Calculations on the $\mathrm{Te_{Si}}$–$\mathrm{Zn_{Si}}$ center in diamond cubic silicon (charge +1, spin 1/2, about Cs symmetry, nucleus: Si with 4 Si at 2.36 to 2.37 Å, 2.36 Å from the atom with the most spin, mean of 2 alike) with PBEsol on HSE06 geometries (remark: probably depends on the cell's size) yield a Voronoi spin population of the atom of 0.027 electrons. Calculations on Mo(110)/bcc-Ta(110) (coincidence interface, interfacial solute: Pt) (most favourable solute site, one atom per 0.63 nm² of interface, 9:8 surface-cell matching, twisted by 19.5°, Ta lattice strained 1.1% and 1.1%) with r²SCAN (remark: an idealized interface, with no sites tried inside the Ta; an atom of the conductor has entered the other material) yield a shortest Pt-Ta distance from the solute of 2.67 Å, a shortest Pt-Mo distance from the solute of 2.73 Å, a net Bader charge of the Pt solute of -1.76 e and a Voronoi volume V$_V$ of solute Pt of 16.7 Å³. With r²SCAN, we obtain for an O atom (bonded to 1 In and 2 Zn; 3.44 Å from the defect) at interstitial H (charge -1; as a hydroxyl; nearest metals Ga at 2.3 Å, Zn at 2.3 Å, Zn at 2.6 Å, Zn at 2.7 Å and Zn at 2.8 Å) in amorphous phase of In-Ga-Zn-O with 1:3:6 cation stoichiometry (remark: such values missed their lab check; a learned potential made the glass; metals trap two of the electrons, and in HSE06 such forms are almost never as stable as charge +1) a ¹⁷O NMR quadrupolar coupling parameter C_Q of 4.73 MHz and an EFG asymmetry parameter η of 0.05. Calculations on the etch step (*N)2(*NH)SiF + COF2(g) → (*N)2SiF2 + *NH(COF) (COF2 breaking the Si-N back bond (to *NH)) on β-Si3N4(0001) with 6.0 F and 6.0 NH per nm² (1.50 nm² cell) with transition-state theory on rev-vdW-DF2//r2SCAN+rVV10 (remark: r2SCAN+rVV10 missed its lab check on barriers) yield a log10 reaction rate (s⁻¹ per free site, from gas, 1 Torr, 25 °C) of -38.2, a log10 reaction rate (s⁻¹ per free site, from gas, 1 Torr, 250 °C) of -21.9, a log10 reaction rate (s⁻¹ per free site, from gas, 1 Torr, 600 °C) of -13.1, a decadic logarithm of the barrier-crossing rate constant in s⁻¹ from the adsorbed state at 25 °C of -31.6, a decadic logarithm of the barrier-crossing rate constant in s⁻¹ from the adsorbed state at 250 °C of -13.7 and a decadic logarithm of the barrier-crossing rate constant in s⁻¹ from the adsorbed state at 600 °C of -4.2. Calculations on gaseous As(OEt)2 (name: diethoxoarsenic) with G0W0@ωB97X-D3(BJ)//ωB97X-D3(BJ) (remark: not checked against measurements) yield an electron binding energy of occupied level 1, numbered downward from the highest with degenerate levels taken together of 7.8 eV, an electron binding energy of occupied level 2, numbered downward from the highest with degenerate levels taken together of 10.1 eV, an electron binding energy of occupied level 3, numbered downward from the highest with degenerate levels taken together of 10.4 eV, an electron binding energy of occupied level 4, numbered downward from the highest with degenerate levels taken together of 10.7 eV, an electron binding energy of occupied level 5, numbered downward from the highest with degenerate levels taken together of 11.5 eV and an electron binding energy of occupied level 6, numbered downward from the highest with degenerate levels taken together of 11.5 eV. With r2SCAN-D4/SMD//B3LYP-D4, we obtain for the aqueous cleavage of the B-N bond of B(OH)2-NHBH2 (a cluster model of boron nitride) by water (3 further explicit waters, in pure water, associative path) (remark: this method missed its lab check; in ωB97M-V/SMD it lies below a neighboring minimum, so is no barrier from that side) a ΔG‡ for B-N bond cleavage via TS3 measured from the separated reactants at 25 °C of 61.0 kJ/mol. Calculations on the reaction Zr* + F* + iPrOH(g) → Zr(OiPr)* + HF(g) at a top Zr atom (originally bonded to 6 F; already out on the surface, 6.4 Å from its lattice site) on fluorinated monoclinic ZrO2(-111), with 18.0 F per nm² (in a rebuilt form of the surface, 1.33 nm² cell) with ωB97M-V//r2SCAN+rVV10 (remark: not checked against measurements; includes a rearrangement of the surface; the surface has many rebuilt forms, and lower ones may exist; the surface is metastable, as it has a lower form) yield a reaction energy of ligand uptake of 0.00 eV. Calculations on the loss of one O atom from adsorbed HCOOH to the Rh(211) surface, leaving CHOH* and O*, at a CH$_2$CHCH$_2$ precoverage of 2.8 per nm² (periodic surface cell of 1.07 square nanometres) with harmonic transition-state theory on r2SCAN+rVV10//rev-vdW-DF2 (remark: the same calculation in rev-vdW-DF2 missed its lab check on clean surfaces' barriers; the barrier may be too high, as the path starts above the reactants' lowest state; the layer rearranges into a higher form than its reference, and a lower one may exist; the slab's lower magnetic state isn't used) yield a decadic logarithm of the forward rate coefficient in s⁻¹ at 200 °C of 1.2, a decadic logarithm of the forward rate coefficient in s⁻¹ at 300 °C of 3.1, a decadic logarithm of the forward rate coefficient in s⁻¹ at 400 °C of 4.4 and a decadic logarithm of the reactive sticking coefficient at 300 °C in the absence of blocking by the layer of -6.6. With DD-r2SCAN, we obtain for P on Ge's site next to a vacancy of Ge in zinc-blende SiGe (space group F-43m) (an ordered alloy, net spin 0 μB at charge +1 and 1 μB at charge 0, in a metastable form at charge 0) (remark: the same atoms are lower as another defect; such values missed their lab check) a 0 K emission peak width (FWHM) for capture of a CBM electron by the +1 charge state of 0.09 eV. With HSE, we obtain for Ga at the As site near the interface of pseudomorphic In$_{0.5}$Ga$_{0.5}$As on an InP(001) substrate (1.0 angstroms inside the In$_{0.5}$Ga$_{0.5}$As from interface 1, at a site with 1 Ga and 3 In bonds) (remark: one site in one model; one charge is only metastable; this method missed its lab check) an optical (vertical) defect level for charge -1 → -2, referenced to the valence band edge of In$_{0.5}$Ga$_{0.5}$As of 1.09 eV, an E$_{rel}$ (q: -1 → -2, after the vertical transition) of 0.23 eV, an optical (vertical) defect level for charge -2 → -1, referenced to the valence band edge of In$_{0.5}$Ga$_{0.5}$As of 0.65 eV, an E$_{rel}$ (q: -2 → -1, after the vertical transition) of 0.21 eV and a mass-weighted atomic displacement on charge capture or emission, ΔQ (-1/-2) of 3.4 amu^½ Å. Calculations on the reactant-side complex in the gas-phase protolytic ligand exchange ReF$_6$ + (CH$_3$)$_3$CNH$_2$ → Re((CH$_3$)$_3$CNH)F$_5$ + HF (in the doublet electronic state) with r2SCAN-D4//ωB97X-D3(BJ) (remark: not checked against measurements; strong spin-orbit coupling is left out) yield an enthalpy minus the summed enthalpies of the isolated reactants, all at 298 K of -72.7 kJ/mol. Calculations on the $\mathrm{Ti_{Ga}}$–$\mathrm{O_{i}}$ center in β-gallium oxide (charge 0, spin 1/2, on the Ga site with 6 O at a mean 2.00 Å, about C1 symmetry, nucleus: Ga with 5 O at 1.85 to 2.01 Å, 2.01 Å from the atom with the most spin) with PBEsol on HSE06 geometries (remark: this charge is never the stable one) yield a ⁶⁹Ga nuclear quadrupole coupling eQV_zz/h of 20.7 MHz and a Voronoi spin population of the atom of -0.006 electrons. Calculations on a C atom (bonded to 3 H and S) of intact adsorbed MeSO3H on pristine Co(0001) (adsorption density 1.19 nm⁻²) with r2SCAN ΔSCF on r2SCAN+rVV10 geometries (remark: its lab check passed, but had no case like this; at best metastable, as a reacted form is lower) yield a C 1s core-level binding energy relative to E$_F$ (calibrated against one experimental peak) of 285.54 eV. Calculations on an extra Ni atom in hydrogenated amorphous silicon carbide (SiC:H) with 42% H (charge -1, Fermi level at mid-gap, mean over cells' lowest sites) with r²SCAN (remark: not checked against measurements; the glass is a bond-switching model) yield a dissolution energy relative to bulk Ni of 1.46 eV and a solution energy referenced to the isolated Ni atom of -3.13 eV. Calculations on a vacancy of O at the 180° domain wall on (010) in polar orthorhombic (Pca21) HfO2 (with the tetragonal pattern reversed and the polar layers in register, which is locally Pbca, at +1% biaxial strain across the polar axis, charge +2, defect at (0.25, 0.75, 0.25) of the non-polar parent's cell, 3-fold O site, one defect per 53 Å² of wall) with r2SCAN+rVV10 (remark: not checked against measurements; uncorrected for its images' field, which can attract the wall) yield an E$_{bind}$ (defect–wall, positive when attractive) of -0.002 eV and an absolute difference in defect energy between the two domains of 0.000 eV. Calculations on Cl on C's site in C (space group Fd-3m) (net spin 3 μB at charge 0 and 2 μB at charge -1) with HSE (remark: the spin is unsure; from an extrapolated curve; such barriers missed their lab check, and real ones can be far lower) yield a classical e⁻ capture barrier (CCD curve crossing, q$_{initial}$ = 0) of 0.41 eV.